First-principles data

| Compound | Symmetry | Case | Functional | Remark | Electron effective mass m* [m₀] |
|---|---|---|---|---|---|
| monoclinic InAlS3 | Cm | -2% uniaxial strain along [010] | revPBE+D3(BJ) | - | 0.35 |
| monoclinic ordered WS1.75Se0.25 | Cm | - | PBE+D3(BJ) | doubtful | 0.49 |
| rhombohedral ordered SrClBr0.5I0.5 | R3m | +1.2% biaxial strain in the (0001) plane | GGA-PBE | - | 0.35 |
| monoclinic ordered HfSn0.5Ge0.5O4 | P2 | - | revTPSS | - | 0.48 |
| YTaO4 | P-4m2 | - | WC | doubtful | 0.64 |
| tetragonal PbSrTi2O6 | P4/mmm | - | GGA-PBEsol | doubtful | 0.60 |
| ceria (CeO2) | Fm-3m | - | DFT-LDA | doubtful | 3.19 |
| CaSrTi2O6 | Amm2 | -1% biaxial strain in the (001) plane | r²SCAN+D3(BJ)-ATM | - | 0.65 |
| monoclinic ordered Si0.5Ge0.5O2 | P21/c | +2.25% biaxial strain in the (001) plane, other dimensions held | r²SCAN | - | 0.35 |
| cubic Cs3Bi | Fm-3m | at 2 GPa | GGA-PBE | - | 0.15 |
| orthorhombic CrO3 | Ama2 | +3% uniaxial strain along [100] | PBE+D3(BJ) | doubtful | 4.97 |
| CsAu3Se2 | P-3m1 | - | GGA-PBE | doubtful | 0.40 |
| rhombohedral BaAl2B2O7 | R32 | +3% biaxial strain in the (0001) plane, other dimensions held | GGA-PBEsol | - | 0.53 |
| SnZnS2 | - | sheet | GLLB-SC | - | 0.60 |
| La2ScAlO6 | P4/mmm | at 3 GPa | optB86b-vdW | - | 0.62 |
| trigonal ordered In0.25Ga0.5Al0.25Se | P3m1 | -2% biaxial strain in the (0001) plane | PBE+D4 | - | 0.50 |
| monoclinic NaHZr2O5 | Cm | - | SCAN | - | 1.39 |
| monoclinic ordered SnSi0.5Ge1.5N4 | Cm | - | GLLB-SC | - | 0.19 |
| trigonal Pb6S5Se | P-3m1 | +4.5% biaxial strain in the (0001) plane, other dimensions held | revPBE | - | 0.18 |
| ZnCl2 | - | isolated sheet | GGA-PBEsol | - | 0.43 |
| tetragonal BaPbHf2O6 | P4/mmm | -2.4% biaxial strain in the (001) plane, other dimensions held | GGA-PBE | - | 0.64 |
| monoclinic NaCO2 | P21/c | - | GGA-PBEsol | - | 3.02 |
| HfZrO4 | P21/m | - | DFT-LDA | - | 0.80 |
| monoclinic CdSnO3 | C2/m | - | r²SCAN | - | 0.20 |